Calculated properties

According to PET-OMat-S (machine-learned potential), TiCrSe2 [P-3m1] (remark: without LO-TO splitting) has a highest-frequency Γ mode without LO–TO splitting of 235 1/cm.
According to DFT-LDA, α-silicon nitride has an effective mass of electrons of 0.69 m_e. Experimentally, Si3N4 (amorphous) has an electron mass of 0.5 m_e (film, approximate value).